Cs2MnF6 (Fm-3m) by revPBE => net magnetization 0.3 μB per atom
ZnHfO3 (No. 161) by PBE0 => computed electronic band gap 6.2 eV
CuPt-ordered InGaSb2 (R3m), (11-20) surface, 6.7 Å film by DFT-PBEsol => work function Φ 4.6 eV
ordered Ge0.5Si0.5O2 (No. 13), (001) surface plane, 9.3 Å film by PET-OMAD-S (machine-learned potential) => surface energy γ 1.6 J m-2
ordered Mg0.5Cd0.5Se (No. 156), (11-20) surface plane, 4.3 Å film by DFT-PBEsol => E_vac − E_VBM 6.3 eV
Sn4SeS7 (P3m1), sheet, 2 layers by optB86b-vdW (remark: doubtful) => electron affinity (EA) 5.3 eV
AlGaN2 (P-4m2), (100) surface, 7.9 Å film by PBE+D3(BJ) (remark: doubtful: it includes the strain energy of another functional's geometry) => surface energy γ 2.4 J m-2
alpha-quartz GeO2 by DFT (LDA) => computed electronic band gap 3.3 eV; vs expt.: band gap 6.6 eV (hexagonal, quartz type)
NiTe, (10-10) surface slab, about 10 Å thick, with Se for the outermost Te by DFT-PBE => computed electronic band gap 0.0 eV
PtAuSn2 (No. 164), (11-20) surface plane, 8.6 Å film by DFT-PBE => work function Φ 4.5 eV
GaAl2P3 (No. 44) by DFT-r2SCAN => computed electronic band gap 2.0 eV
TiPtSi (No. 216) by HSEsol => computed minimum direct band gap 2.613 eV